A surface Ir atom (bonded to 9 Ir, and to C of the adsorbate; 0.1 Å above the adsorbate-free surface's top heavy atom) beside intact adsorbed Ru(EtCp)2 on bare Ir(111) slab (surface coverage 0.98 nm⁻²) was studied in PBEsol ΔSCF on r2SCAN+rVV10 geometries (remark: its lab check passed, but had no case like this; partly dissociated, with a bond stretched by over 18%; at best metastable, as a reacted form is lower), where its core-level Ir 4f7/2 binding energy (from the Fermi level, calibrated to one measured line) equals 60.66 eV and its core-level Ir 4f7/2 binding-energy shift (relative to the substrate's own line) equals -0.15 eV.